{"formula": "CdNpO6Ti", "sg": "#163", "xc": "r2SCAN+U", "mean Bader basin volume (Cd) [Å³]": 14.8, "mean Bader basin volume (Np) [Å³]": 14.1, "mean Bader basin volume (Ti) [Å³]": 6.9, "mean Bader basin volume (O) [Å³]": 13.6}
{"formula": "Mo3Si4Zr2", "sg": "#62", "xc": "r2SCAN", "mean Bader basin volume (Zr) [Å³]": 13.8, "mean Bader basin volume (Mo) [Å³]": 15.8, "mean Bader basin volume (Si) [Å³]": 16.3}
{"formula": "Se6Sn3Y", "sg": "#11", "xc": "r2SCAN+rVV10", "mean Bader basin volume (Y) [Å³]": 15.3, "mean Bader basin volume (Sn) [Å³]": 20.7, "mean Bader basin volume (Se) [Å³]": 30.4}
{"formula": "AsLaSSr", "sg": "#160", "xc": "r2SCAN+rVV10", "mean Bader basin volume (Sr) [Å³]": 19.6, "mean Bader basin volume (La) [Å³]": 22.6, "mean Bader basin volume (As) [Å³]": 38.5, "mean Bader basin volume (S) [Å³]": 34.1}
{"formula": "Ca2CuPt4Si3", "sg": "#115", "xc": "r2SCAN", "mean Bader basin volume (Ca) [Å³]": 12.8, "mean Bader basin volume (Pt) [Å³]": 24.5, "mean Bader basin volume (Cu) [Å³]": 12.8, "mean Bader basin volume (Si) [Å³]": 12.5}
{"formula": "As2CaRu", "sg": "#129", "xc": "r2SCAN", "mean Bader basin volume (Ca) [Å³]": 13.7, "mean Bader basin volume (Ru) [Å³]": 17.7, "mean Bader basin volume (As) [Å³]": 25.1}
{"formula": "AlP2RbS7", "sg": "#5", "xc": "r2SCAN+rVV10", "mean Bader basin volume (Rb) [Å³]": 28.3, "mean Bader basin volume (Al) [Å³]": 4.7, "mean Bader basin volume (P) [Å³]": 10.2, "mean Bader basin volume (S) [Å³]": 29.6}
{"formula": "Al2InPt9", "sg": "#123", "xc": "r2SCAN", "mean Bader basin volume (Pt) [Å³]": 17.7, "mean Bader basin volume (In) [Å³]": 12.8, "mean Bader basin volume (Al) [Å³]": 5.1}
{"formula": "CdMoNpO6", "sg": "#102", "xc": "r2SCAN+U", "mean Bader basin volume (Cd) [Å³]": 13.8, "mean Bader basin volume (Np) [Å³]": 14.3, "mean Bader basin volume (Mo) [Å³]": 10.7, "mean Bader basin volume (O) [Å³]": 13.2}
{"formula": "Am3Ga4LaO12", "sg": "#6", "xc": "r2SCAN", "mean Bader basin volume (La) [Å³]": 16.9, "mean Bader basin volume (Ga) [Å³]": 6.7, "mean Bader basin volume (Am) [Å³]": 16.7, "mean Bader basin volume (O) [Å³]": 11.5}
{"formula": "C12H10CuN2O6", "sg": "#9", "xc": "r2SCAN+rVV10", "mean Bader basin volume (N) [Å³]": 12.2, "mean Bader basin volume (H) [Å³]": 4.6, "mean Bader basin volume (Cu) [Å³]": 10.5, "mean Bader basin volume (C) [Å³]": 8.7, "mean Bader basin volume (O) [Å³]": 16.2}
{"formula": "Ti8RhCu3", "sg": "P4/mmm", "xc": "r2SCAN", "mean Bader basin volume (Ti) [Å³]": 12.9, "mean Bader basin volume (Rh) [Å³]": 20.6, "mean Bader basin volume (Cu) [Å³]": 18.3}
{"formula": "MgO3RbSc", "sg": "#63", "xc": "r2SCAN", "mean Bader basin volume (Rb) [Å³]": 22.0, "mean Bader basin volume (Mg) [Å³]": 5.0, "mean Bader basin volume (Sc) [Å³]": 9.0, "mean Bader basin volume (O) [Å³]": 16.1}
{"formula": "Li3O8PtTl3", "sg": "#166", "xc": "r2SCAN", "mean Bader basin volume (Li) [Å³]": 3.4, "mean Bader basin volume (Tl) [Å³]": 16.3, "mean Bader basin volume (Pt) [Å³]": 12.0, "mean Bader basin volume (O) [Å³]": 14.1}
{"formula": "CoCsF6V", "sg": "#2", "xc": "r2SCAN+U", "mean Bader basin volume (Cs) [Å³]": 38.3, "mean Bader basin volume (Co) [Å³]": 9.1, "mean Bader basin volume (V) [Å³]": 7.7, "mean Bader basin volume (F) [Å³]": 14.6}
{"formula": "Bi3Mg2NbPt3", "sg": "#9", "xc": "r2SCAN", "mean Bader basin volume (Mg) [Å³]": 6.5, "mean Bader basin volume (Nb) [Å³]": 16.0, "mean Bader basin volume (Pt) [Å³]": 28.7, "mean Bader basin volume (Bi) [Å³]": 28.3}
{"formula": "La2NSe", "sg": "R3m", "xc": "r2SCAN", "mean Bader basin volume (La) [Å³]": 22.6, "mean Bader basin volume (N) [Å³]": 17.3, "mean Bader basin volume (Se) [Å³]": 30.9}
{"formula": "Y4Mg3Cd", "sg": "P4/mmm", "xc": "r2SCAN", "mean Bader basin volume (Y) [Å³]": 22.3, "mean Bader basin volume (Mg) [Å³]": 30.8, "mean Bader basin volume (Cd) [Å³]": 36.9}
{"formula": "Pr3Co3Ga", "sg": "Cmcm", "xc": "r2SCAN", "mean Bader basin volume (Pr) [Å³]": 23.2, "mean Bader basin volume (Co) [Å³]": 19.4, "mean Bader basin volume (Ga) [Å³]": 21.5}
{"formula": "MnS14Sn2Y6", "sg": "#143", "xc": "r2SCAN", "mean Bader basin volume (Y) [Å³]": 14.7, "mean Bader basin volume (Mn) [Å³]": 11.0, "mean Bader basin volume (Sn) [Å³]": 16.2, "mean Bader basin volume (S) [Å³]": 26.8}
{"formula": "BiNiO6Pu", "sg": "#163", "xc": "r2SCAN+U", "mean Bader basin volume (Bi) [Å³]": 17.6, "mean Bader basin volume (Ni) [Å³]": 8.8, "mean Bader basin volume (Pu) [Å³]": 13.0, "mean Bader basin volume (O) [Å³]": 13.8}
{"formula": "CaGaIn2", "sg": "#123", "xc": "r2SCAN", "mean Bader basin volume (Ca) [Å³]": 14.0, "mean Bader basin volume (In) [Å³]": 27.7, "mean Bader basin volume (Ga) [Å³]": 25.7}
{"formula": "C12H10Cl2HgN4O2", "sg": "#13", "xc": "r2SCAN+rVV10", "mean Bader basin volume (Hg) [Å³]": 22.8, "mean Bader basin volume (C) [Å³]": 9.2, "mean Bader basin volume (O) [Å³]": 17.3, "mean Bader basin volume (N) [Å³]": 13.1, "mean Bader basin volume (H) [Å³]": 5.4, "mean Bader basin volume (Cl) [Å³]": 33.0}
{"formula": "CaNi4Si2", "sg": "#136", "xc": "r2SCAN", "mean Bader basin volume (Ca) [Å³]": 11.7, "mean Bader basin volume (Ni) [Å³]": 13.0, "mean Bader basin volume (Si) [Å³]": 14.3}
{"formula": "C10H10Br4MnN2", "sg": "#15", "xc": "r2SCAN+rVV10", "mean Bader basin volume (N) [Å³]": 12.6, "mean Bader basin volume (H) [Å³]": 4.7, "mean Bader basin volume (Mn) [Å³]": 12.3, "mean Bader basin volume (C) [Å³]": 10.1, "mean Bader basin volume (Br) [Å³]": 36.4}
{"formula": "ScRu2Al10", "sg": "Cmcm", "xc": "r2SCAN", "mean Bader basin volume (Sc) [Å³]": 12.4, "mean Bader basin volume (Ru) [Å³]": 39.1, "mean Bader basin volume (Al) [Å³]": 11.4}
{"formula": "Ag5Al2", "sg": "#12", "xc": "r2SCAN", "mean Bader basin volume (Ag) [Å³]": 18.5, "mean Bader basin volume (Al) [Å³]": 11.8}
{"formula": "SrCa2WN4", "sg": "Pbca", "xc": "r2SCAN", "mean Bader basin volume (Sr) [Å³]": 19.0, "mean Bader basin volume (Ca) [Å³]": 12.8, "mean Bader basin volume (W) [Å³]": 12.2, "mean Bader basin volume (N) [Å³]": 19.1}
{"formula": "SrNi6Sn6", "sg": "Immm", "xc": "r2SCAN", "mean Bader basin volume (Sr) [Å³]": 16.2, "mean Bader basin volume (Ni) [Å³]": 13.8, "mean Bader basin volume (Sn) [Å³]": 20.2}
{"formula": "BiO2SY", "sg": "#11", "xc": "r2SCAN", "mean Bader basin volume (Y) [Å³]": 13.3, "mean Bader basin volume (Bi) [Å³]": 20.7, "mean Bader basin volume (O) [Å³]": 13.4, "mean Bader basin volume (S) [Å³]": 31.2}
{"formula": "Br8Pb2PuTl", "sg": "#10", "xc": "r2SCAN+U", "mean Bader basin volume (Tl) [Å³]": 32.8, "mean Bader basin volume (Pb) [Å³]": 26.5, "mean Bader basin volume (Pu) [Å³]": 21.8, "mean Bader basin volume (Br) [Å³]": 41.9}
{"formula": "SrCaAu4", "sg": "P6/mmm", "xc": "r2SCAN", "mean Bader basin volume (Sr) [Å³]": 19.3, "mean Bader basin volume (Ca) [Å³]": 13.5, "mean Bader basin volume (Au) [Å³]": 27.8}